Calculated properties

Formula  Space group  System  Method  Remark  Result
uncovered (0001) face of ruthenium  -  surface Ru atom (bonded to 9 Ru, and to N of the adsorbate; 0.1 Å above the adsorbate-free surface's top heavy atom; one of 2 alike) beside intact adsorbed NH2, coverage 0.99 per nm²  PBEsol ΔSCF on r2SCAN+rVV10 geometries  -  Fermi-referenced Ru 3d5/2 XPS binding energy calibrated to a single measured peak 279.85 eV; ΔBE(Ru 3d5/2) vs. the substrate peak -0.15 eV
(100) twinning boundary in the β polymorph of Ga2O3  -  -  HSE06  from thin grains and few k-points, so it can be tenths of an eV off  calculated forbidden gap 4.19 eV; highest occupied level relative to the bulk VBM 0.01 eV; lowest unoccupied level relative to the bulk CBM 0.01 eV
amorphous In-Ga-Zn-O (In:Ga:Zn = 5:1:6)  -  O atom (bonded to 1 Ga and 2 Zn; 3.26 Å from the defect) at interstitial H (charge -1; as H on metal; nearest metals Zn at 1.7 Å, Zn at 1.7 Å, Zn at 1.8 Å, In at 2.9 Å and Zn at 3.3 Å)  HSE06 on r2SCAN geometries  such values missed their lab check; a learned potential made the glass; usually not the lowest form at this charge; includes a lasting rearrangement of the glass; the sign means little, as η is near 1  ¹⁷O C_Q -2.91 MHz
CH3CHCH(a) → CH2CHCH(a) + H(a) on the Al-terminated (100) face of RuAl  -  -  harmonic transition-state theory on RPBE//rev-vdW-DF2  -  base-10 logarithm of the forward reaction rate constant in s⁻¹ at 200 °C -5.1; base-10 logarithm of the forward reaction rate constant in s⁻¹ at 300 °C -2.2; base-10 logarithm of the forward reaction rate constant in s⁻¹ at 400 °C -0.2; log10 of the backward rate constant in site⁻¹ s⁻¹ at 300 °C and unit coverages 1.2
pristine TiN(100)  -  reaction [C5H4N]* + Mo(PhEt)2 → [C5H4N]Mo(PhEt)* + PhEt (Mo(PhEt)2 = bis(ethylbenzene)molybdenum) at a full inhibitor layer of pyridine (bound by pyridine → C5H4N* + ½ H2; 4.5 per nm²), less one molecule per cell,, 1.78 nm² cell  r2SCAN+rVV10  not checked against measurements; a spectator ligand has slipped on or left its metal; a structure isn't fully relaxed  E(adsorbed products) − E(separated reactants) 0.82 eV; reaction energy between isolated reactants and isolated products 1.49 eV
gas-phase reaction RhCl(CO)2 → Rh(CO)2 + Cl  -  -  a collision-limit estimate on PBE0-D3(BJ) with Lindemann falloff  not checked against measurements  log10 of the upper limit to the rate constant in s⁻¹ at 300 °C in 100 Pa of N2 -15.9
GaAl7N8 (gallium aluminum nitride)  Cm, no. 8  B atom occupying a N lattice site, an ordered alloy, on the 4b site with 3 Al + 1 Ga neighbours at a mean 1.90 Å  r2SCAN with HSE06 band edges  the host's gap may be too narrow  (1+/0) charge transition level above the VBM 1.85 eV; (1+/0) charge transition level below the CBM 3.38 eV; (0/1-) charge transition level above the VBM 2.85 eV; (0/1-) charge transition level below the CBM 2.38 eV; (1-/2-) charge transition level above the VBM 3.78 eV; (1-/2-) charge transition level below the CBM 1.45 eV
SiO2 on Si(001) (model 2)  -  Si dangling bond (backed by three Si, a centre of the Pb family) near the interface, 1.1 Å into the Si from interface 1  TASK  one site in one model; the same calculation in HSE06 failed its lab check  ε(0/-1) − E_VBM, Si 0.81 eV
the aqueous cleavage of the Ge-Si bond of GeH(OH)2-SiH3 (a cluster model of SiGe) by HF  -  3 further explicit waters, etchant at 1 mol/L, associative path  ωB97M-V/SMD//B3LYP-D4  this method missed its lab check; the change with temperature is unreliable; ωB97M-V's barriers for Ge and SiGe are far above those from measured etch rates  Gibbs free energy of activation ΔG‡ at 80 °C for the greatest climb from the reactants or any previously reached minimum 166.8 kJ mol⁻¹; common logarithm of the transition-state theory (TST) rate per bond per second in 1 molar etchant at 80 °C -11.8
AlH(acac) adsorbed on the Cu(111) surface  -  acac: acetylacetonate  rev-vdW-DF2  -  shortest interfacial Al–Cu bond, adsorbate Al to surface Cu 2.43 Å; shortest interfacial H–Cu bond, adsorbate H to surface Cu 1.71 Å; longest intra-adsorbate C-C bond length 1.49 Å; d(Al–O) in the adsorbate 1.82 Å; d(C–O) in the adsorbate 1.30 Å; d(Al–H) in the adsorbate 1.72 Å
an isolated pair of neutral S and K atoms  -  lowest electronic state found, relative to the separate atoms  scalar-relativistic CCSD(T)  not checked against measurements  pair potential V(r) at r = 1 Å 84.07 eV; pair potential V(r) at r = 1.1 Å 53.90 eV; pair potential V(r) at r = 1.2 Å 35.17 eV; pair potential V(r) at r = 1.3 Å 23.53 eV; pair potential V(r) at r = 1.4 Å 16.23 eV; pair potential V(r) at r = 1.5 Å 11.47 eV
α-cristobalite SiO2(101) surface with 4.9 NH2/nm²  -  gain peak (mostly the symmetric N-H stretch of NH2 bonded to Hf and Si) in the infrared difference spectrum (after less before, reacting groups only, field normal to the surface, 20 cm-1 line width) of the step N-H* + HfCl4 → N-HfCl3* + HCl, 1.6 nm² cell  r2SCAN+rVV10  such values missed their lab check in r2SCAN+rVV10; one of several forms of this termination; the product may have lower forms  vibrational frequency in the harmonic approximation 3372 1/cm
4H-SiC  P63mc  Nb on C's site, on the 2a site with 4 Si neighbours at a mean 1.89 Å  DD-RSH-CAM  -  0–0 transition energy for electron capture starting from charge state +2 1.90 eV; reorganisation energy λ for electron capture by a centre of charge +2 0.28 eV; average phonon energy for electron capture in charge state +2 80 meV; Huang–Rhys factor (lower bound) for electron capture in the +2 charge state 3.5; classical NMP barrier (e⁻ capture, initial charge state +2) 2.35 eV; emission peak energy for radiative electron capture in charge state +2 1.62 eV
a-HfO2 (6.7 OH/nm²)  -  reaction [C4H10N]* + HfCp(NMe2)3 → NMe2* + [C4H10N]Hf(C5H5)(NMe2)2 (HfCp(NMe2)3 = (cyclopentadienyl)tris(dimethylamido)hafnium) at a full inhibitor layer of butylamine (bound by BuNH2 + OH* → C4H10N* + H2O; 4.2 per nm²), less one molecule per cell,, 1.19 nm² cell, gas at 10 Pa  transition-state theory on HSE06-D3(BJ)//r2SCAN+rVV10  not checked against measurements; from a constrained structure, not a true saddle; in the adsorbed product the ligand only bridges to the surface; one patch of a glass that a learned potential made; the constraint may raise the top; with estimated vibrations  common logarithm of the net per-site reaction rate in s⁻¹ at 150 °C, competition from other reactions ignored -15.5; common logarithm of the net per-site reaction rate in s⁻¹ at 250 °C, competition from other reactions ignored -13.9; common logarithm of the net per-site reaction rate in s⁻¹ at 350 °C, competition from other reactions ignored -12.8
atomic N adsorbed on hydroxylated monoclinic ZrO2(-111), with 4.5 bridging OH per nm²  -  coverage 0.75 per nm²  r2SCAN+rVV10  -  distortion energy of the surface on adsorption 0.81 eV; interaction energy between the deformed adsorbate and the deformed surface -2.39 eV; E_ads,nl (nonlocal dispersion part of the adsorption energy) -0.13 eV; ΔZPE_ads 0.08 eV; maximum harmonic frequency of the adsorbate 957 1/cm
the gas-phase dissociative ionization e⁻ + GeFBr3 → GeBr3 + F⁺ + 2 e⁻  -  -  ωB97M-V//ωB97X-D3(BJ)  not checked against measurements  0 K thermochemical limit for the reaction 22.35 eV
O(ads) on Mo(110) predosed with O to 11.4 atoms per nm²  -  1.75 nm² cell  RPBE//rev-vdW-DF2  the same calculation in rev-vdW-DF2 missed its lab check on clean surfaces; the layer rearranges into a lower form than its reference; the clean surface's cell may differ in width  ΔE_ads relative to the clean surface (positive = weaker adsorption) 0.92 eV
polar orthorhombic (Pca21) HfO2 with La on 6.25% of the cation sites and Mo on 3.12% of the cation sites  -  stress-free, one quasi-random Hf29La2MoO64 cell, lowest unconstrained path found for polarization reversal in 32 formula units  r2SCAN+rVV10  -  volume per cation site (TS) 34.12 Å^3; calculated energy band gap (at the transition state) 2.39 eV
gas-phase reaction TaCl4(NEtMe) → TaHCl4 + MeN=CHMe  -  -  r2SCAN-D4//PBE0-D3(BJ)  not checked against measurements  enthalpy of reaction at 298 K 192.1 kJ mol⁻¹
solid Hf(C13H14)(OMe)(Me) (C13H14 has SMILES CC(C)(c1ccc[cH-]1)c1ccc[cH-]1)  -  molecular crystal, space group P21/c, 4 formula units per primitive cell, hypothetical packing copied from the Zr analogue  rev-vdW-DF2  -  average length of the Hf–O bonds 1.929 Å; average length of the Hf–C bonds 2.490 Å; shortest nonbonded H...H distance between molecules 2.05 Å; smallest intermolecular C–H separation 2.70 Å; smallest intermolecular O–H separation 2.51 Å
gaseous Sb(SH)3  -  name: tris(sulfanyl)antimony  ωB97M-V without VV10//ωB97X-D3(BJ)  -  magnitude of the dipole moment 1.59 D
β-Si3N4(0001) with 6.0 NH2/nm² and 6.0 NH/nm²  -  band of the C-H stretch of CH3 bonded to N (the higher in wavenumber of 2 such; 2 modes per cell) at the reacting site after the step N-H* + SiMe3(NMe2) → N-SiMe2(NMe2)* + CH4, 1.5 nm² cell  rev-vdW-DF2  the product may have lower forms  mean bond distance of the stretching bonds 1.108 Å
bare amorphous InGaZnO4  -  etch step CH3Cl(g) → CH3 (on 1 O) + Cl (on 2 Zn) (CH3Cl breaking its C-Cl bond), 1.16 nm² cell  transition-state theory on HSE06-D3(BJ)//r2SCAN+rVV10  not checked against measurements; one patch of a glass that a learned potential made  log10 of the reaction rate per free site (s⁻¹) from the gas at 1 Torr and 250 °C 4.2; log10 of the reaction rate per free site (s⁻¹) from the gas at 1 Torr and 600 °C 3.5; log10 of the first-order rate constant in s⁻¹ for reaction of the adsorbed reactant at 25 °C 0.5; log10 of the first-order rate constant in s⁻¹ for reaction of the adsorbed reactant at 250 °C 5.5; log10 of the first-order rate constant in s⁻¹ for reaction of the adsorbed reactant at 600 °C 8.2
initially bare NiAl(110), after adsorbing 1.1 Cl per nm²  -  0.92 nm² cell  r2SCAN+rVV10  this method missed its lab check on level shifts  surface work function 4.82 eV; change in work function from the unmodified surface -0.06 eV